Calculated properties

Task: estimate the hybrid DFT (HSE06) result for the neutral V(F) defect in a sheet of YFBr2 (cell size N_atoms = 36).
Answer: height between the outermost atoms 3.838 Å, mean outward shift of the defect site's first shell of neighbours -0.035 Å and largest shift of a host atom 0.063 Å

Q: What does hybrid DFT (HSE06) give for the Br(I) defect in a sheet of AcPtI (Br doping level: 5.56%) (remark: doubtful: differences from other cells or methods may come from unequal k-meshes, smearings or other settings)?
A: The height between the outermost atoms is 8.348 Å and the change in area per atom is -0.111 %.

Task: estimate the DFT (r2SCAN) result for a neutral In vacancy (next to 1 In, 2 S and 1 Se) in a sheet of In2SeS (32-atom cell).
Answer: height between the outermost atoms 5.594 Å, mean outward shift of the defect site's first shell of neighbours -0.423 Å and largest shift of a host atom 1.468 Å

Q: What does DFT-PBEsol give for a film with its surfaces parallel to the (100) planes of Tl2HSBr (~12 Å thick, indexed on the ordered crystal's axes, outermost Tl replaced by K)?
A: The height between the outermost atoms is 10.65 Å and the distance from a replaced site to the nearest atom of the rest of the film is 3.122 Å.

Q: What does DFT (r2SCAN) give for the neutral Te(Ga) defect (site 5 of 5) in a sheet of InGa5Te3Se3 (cell size N_atoms = 36)?
A: The height between the outermost atoms is 6.285 Å, the mean outward shift of the defect site's first shell of neighbours is 0.423 Å and the largest shift of a host atom is 0.957 Å.

Task: estimate the DFT (r2SCAN) result for the N(O) defect in a sheet of SnO (N doping level: 5.56%).
Answer: height between the outermost atoms 2.404 Å, mean distance from the doped site to its 4 nearest neighbours 2.188 Å and change in area per atom 0.745 %

Q: What does hybrid DFT (HSE06) give for a neutral Se vacancy (site 3 of 3) in a sheet of Hf2Pt2S3Se5 (36-atom cell)?
A: The height between the outermost atoms is 3.358 Å, the mean outward shift of the defect site's first shell of neighbours is 0.070 Å and the largest shift of a host atom is 0.450 Å.

Task: estimate the DFT (r2SCAN) result for the neutral V(Nb) defect in a sheet of PtNb2S6 (cell size N_atoms = 27).
Answer: height between the outermost atoms 3.762 Å, mean outward shift of the defect site's first shell of neighbours 0.029 Å and largest shift of a host atom 1.591 Å